Calculated properties

r2SCAN+rVV10 predicts that the band of the bend of OH bonded to Si (mixed with the C-C stretch of CH3 bonded to C; rock of CH3 bonded to C; 2 modes per cell) at the reacting site after the step O-SiMe3* + AlMe2(OiPr) → O-AlMe(OiPr)* + SiMe4 (earlier: SiMe3(NMe2) binds at O-H and loses NMe2 as HNMe2) on hydroxylated (101) face of α-cristobalite SiO₂ with 4.9 OH nm⁻² present as single silanols (1.6 nm² cell) (remark: not checked against measurements; the product may have lower forms) has an infrared intensity (per cell, field normal to the surface) of 32 km/mol.